We ran r²SCAN on orthorhombic ZrCoIn [Pmma, orthorhombic] and found that its In 5p electron count per atom (filled states) is 2.4 and its In 5p-band center vs. E_F (occupied states) is -2.80 eV. When monoclinic C₁₅H₁₈O₃S [P2₁, monoclinic] is calculated with r²SCAN+rVV10, the S 3p electron count per atom (filled states) is 1.7 and the occupied S 3p band centre relative to the VBM is -6.95 eV. We ran r²SCAN on trigonal Mn₂Ga₂Si [P-3m1, trigonal] and found that its Mn 3d electron count per atom (filled states) is 5.9, its Mn 3d-band center vs. E_F (occupied states) is -2.14 eV, its Ga 4s electron count per atom (filled states) is 1.1, its Ga 4s-band center vs. E_F (occupied states) is -6.97 eV, its Ga 4p electron count per atom (filled states) is 2.3 and its Ga 4p-band center vs. E_F (occupied states) is -3.79 eV. When RbNaNi2Cl8 [R-3] is calculated with r²SCAN+U+rVV10, the Rb 4p electron count per atom (filled states) is 6.0, the occupied Rb 4p band centre relative to the VBM is -8.50 eV, the Ni 3d electron count per atom (filled states) is 8.1, the occupied Ni 3d band centre relative to the VBM is -4.04 eV, the Cl 3p electron count per atom (filled states) is 5.5 and the occupied Cl 3p band centre relative to the VBM is -1.43 eV.